We ran DFT (LDA) on an α-In2Se3-type monolayer of In2Se2Te (Se-In-Se-In-Te from the bottom) (polarization-flipped form with the fourfold metal on top, at the lattice of the polar form with the fourfold metal at the bottom) (remark: not checked against measurements; the gap closes away from the polar form, so it's sensitive to the k-mesh) and found that its energy relative to the polar form is 3.40 meV per 5-atom cell.
When Ga2SeTe2 monolayer, α-In2Se3 structure, selenium-gallium-tellurium-gallium-tellurium from the bottom (switched polar state on its own relaxed lattice, vs. the polar state with its 4-fold metal below) is calculated with r2SCAN+rVV10 (remark: not checked against measurements; rough, as the gap is nearly or fully closed; the gap closes away from the polar form, so it's sensitive to the k-mesh; the polar form is unstable), the energy relative to the polar form is 29.32 meV per 5-atom cell.
We ran DFT (LDA) on an α-In2Se3-type monolayer of Ga2Se2Te (Se-Ga-Se-Ga-Te from the bottom) (polarization-flipped form with the fourfold metal on top, at the lattice of the polar form with the fourfold metal at the bottom) (remark: not checked against measurements; the gap closes away from the polar form, so it's sensitive to the k-mesh) and found that its energy relative to the polar form is 30.10 meV per 5-atom cell.